| compound | space group | case | theory | remark | result |
|---|---|---|---|---|---|
| Mo4RhV5 | P4/mmm | - | GGA-PBEsol | - | DOS near EF (about ±0.2 eV) 0.780 states/eV per atom; modulus of rigidity (Hill average) 79.04 GPa; aggregate Young's modulus Y (VRH) 214.0 GPa; elastic constant C11 392.1 GPa; elastic constant C12 182.3 GPa; elastic constant C13 157.4 GPa |
| C2InSnY4 | P-6m2 | neutral antisite yttrium on the indium sublattice, 32-atom host supercell, chemical potentials taken from the elemental phases | r²SCAN | doubtful | defect formation enthalpy ΔHf 0.7 eV |
| AlFeMnNb | F-43m | - | r²SCAN | - | unit-cell parameter a 6.144 angstrom |
| VCuAl | P4/nmm | W substituting for V, 1 in 8 | r²SCAN | - | unit-cell parameter a 3.084 angstrom; lattice constant c 8.427 angstrom; mean dopant-site bond length (CN = 14) 2.779 angstrom; volumetric strain based on volume per atom 1.037 % |
| Ag2I4Mn | P-42m | substitutional gallium impurity at the manganese site, 1 in every 4 substituted | optPBE-vdW | doubtful: it includes the strain energy of another functional's geometry | substitution energy 0.7 eV |
| Mg3S3TeZn | Pm | - | PET-MAD-S 1.6 (machine-learned potential) | - | K0 55 GPa |
| CaF6Mn | Fm-3m | - | PBEsol+U | - | maximum spin magnetic moment on a single atom 2.936 μB |
| CuHgO2 | C2/m | (010) surface plane, slab thickness = 6.0 Å | GGA-PBEsol | - | E_vac − E_CBM 4.9 eV |
| enargite-type Cu3S4Sb | - | substitutional aluminum impurity at the copper site (site 2 of 2), 1 in every 12 substituted | PET-OMAD-S (machine-learned potential) | - | substitution energy -1.5 eV |
| AlGa3N2P2 | P1 | neutral antisite aluminum on the phosphorus sublattice (site 3 of 4), 32-atom host supercell, chemical potentials taken from the elemental phases | r²SCAN | doubtful | defect formation enthalpy ΔHf 3.0 eV |
| Ir2Ru3Sc6 | Immm | - | MACE-MPA-0 (machine-learned potential) | - | cell volume per atom 18 Å³/atom |
| MgAg2GeS4 | Pmn21 | - | HSE | doubtful: it includes the strain energy of another functional's geometry | E_f -0.6 eV/atom |